| Compound | Symmetry | System | Functional | Remark | Result |
|---|---|---|---|---|---|
| rock-salt PbSe | Fm-3m, cubic | (110) slab, 10.9-Å-thick slab | PBEsol | - | VBM depth below vacuum 4.54 eV |
| NbSn2Se6 | - | sheet | PBEsol | - | density of states N(E) averaged over approximately EF ± 0.4 eV 0.318 states/eV per atom |
| In2GaAs3 | I-4m2, tetragonal | (100) slab, 6.2-Å-thick slab | PBEsol+D3 | - | EA 4.64 eV |
| wurtzite BeSe | P63mc | (11-20) surface, 3.7 Å film | HSE03 | - | VBM depth below vacuum 7.02 eV |
| TaW6 | C2/m, monoclinic | - | PBEsol | - | atomic volume 15.9 Å3/atom |
| Al2PAs | R3m, rhombohedral | S-for-As substitution (S_{As}), biaxial ε∥ = +1.2% in (0001) ({111} in cubic indices), 1/7 substitution | LDA | - | calculated widest band gap in the vicinity of the Fermi level 1.437 eV; calculated energy of the lowest unoccupied state relative to the highest occupied state 0.000 eV |
| InGaAl2N4 | Pm, monoclinic | - | PBE | - | Hill-averaged shear modulus GH 92.90 GPa; Young's modulus (Voigt–Reuss–Hill average) 235.0 GPa; mixing energy relative to GaAlN2 and InAlN2 in the Pmn21 structure 20.52 meV atom⁻¹; Poisson's ratio (Voigt–Reuss–Hill average) 0.265; empirical-model Hv 14.03 GPa; longitudinal sound speed in the polycrystalline material 7.594 km/s |
| Na3LiV4O12 | C2, monoclinic | - | PBE | doubtful: the cell and its end members may not have kept one structure | mixing energy relative to NaVO3 and LiVO3 in the C2/c structure 3.262 meV atom⁻¹ |